Computed values

crystal; symmetry; functional; result
Zr4NS; I41md, No. 109; DFT (r2SCAN); "NN Zr–N separation 2.28 angstrom; NN Zr–S separation 2.45 angstrom"
RbSbTe2; R-3m, No. 166; r²SCAN+rVV10; "NN Sb–Te separation 3.09 angstrom; NN Rb–Te separation 3.63 angstrom"